Simulation summary

Ba<sub>2</sub>MnO<sub>6</sub>Po (space group No. 225), neutral Mn<sub>i</sub>, 40-atom host supercell by TM (remark: not the ground state; doubtful: the moment doesn't fit the electron count, so bands are partly filled on this k-mesh) → net magnetic moment of the simulation cell (spin only) 17.74 μ_B, largest atomic spin magnetic moment 3.536 μ_B
KP<sub>2</sub>BiS<sub>6</sub> (space group No. 4), Br<sub>S</sub> (site 2 of 6), 1 in every 24 substituted by DFT (r2SCAN) → net magnetic moment of the simulation cell (spin only) 1 μ_B, largest atomic spin magnetic moment 0.209 μ_B